Computed values

At the rev-vdW-DF2 level, SiCH3 on Si/Ti-terminated Ti5Si3(0001) (remark: the program warned about an electronic state) shows a d(C_ads–Ti_surf), shortest of 2.62 Å, a d(H_ads–Ti_surf), shortest of 2.14 Å, a d(Si_ads–Ti_surf), shortest of 2.38 Å, a shortest adsorbate-surface Si-Si bond length of 2.63 Å, a largest C-H bond length inside the adsorbate of 1.13 Å and an intra-adsorbate C–Si bond length of 1.91 Å.